DFT results

Al₂Ga₂SnAs₂Se (C2)
functional: DFT (PBEsol)
aggregate shear-wave velocity VS: 2.619 km/s
Debye temperature from elastic constants: 298.1 K

intermetallic TiZnIr₂ (P4/mmm)
functional: DFT (PBEsol)
aggregate shear-wave velocity VS: 2.481 km/s
Debye temperature from elastic constants: 344.9 K